Computed values

1. TlCeZnTe3 (Cmcm): r2SCAN+rVV10 net spin moment 0.00 μB per atom